Calculated properties

rev-vdW-DF2 run on the reaction CH3C* + O* → CH2C* + OH* on Rh(100) (remark: not checked against measurements) finished: reaction energy for separately adsorbed reactants and products = 0.11 eV